r2SCAN+rVV10 shifted to the HSE06 gap predicts that C2H7NS (space group Cc, monoclinic) has a refractive index at 589 nm (at 14° from a) of 1.73, a refractive index at 589 nm (along b) of 1.73 and a refractive index at 589 nm (at 24° from c) of 1.75.

r2SCAN shifted to the HSE06 gap gives Os2Si3 (space group Pbcn, orthorhombic) a refractive index at 589 nm (along a) of 4.90, a refractive index at 589 nm (along b) of 4.82 and a refractive index at 589 nm (along c) of 4.50.